DFT results

TASK run on interstitial carbon near the interface between nitrided SiO2 and 4H-SiC(11-20), 7.3 Å into 4H-SiC from interface 2, bonded to 1 C + 2 Si at charge +2 and to 1 C + 3 Si at charge -2 (remark: one site in one model; shallow levels aren't counted) finished: equilibrium defect charge at EF − EV = 0, referenced to the 4H-SiC valence band = 2 e, equilibrium charge state at EF = EC in 4H-SiC = -2 e
TASK run on interstitial C near the interface of Al2O3 on 4H-SiC(0001), 1.1 Å into the amorphous Al2O3 from interface 1, the Si face, (0001), of 4H-SiC against Al2O3, bonded to 1 Al + 2 O at charge +2, bonded to 3 Al + 1 O at charge -2 (remark: one site in one model; shallow levels aren't counted; includes a wider rearrangement of the stack; the defect moves or rebonds away from this site; its depth differs with its charge) finished: equilibrium defect charge at EF − EV = 0, referenced to the 4H-SiC valence band = 2 e, equilibrium charge state at EF = EC in 4H-SiC = -2 e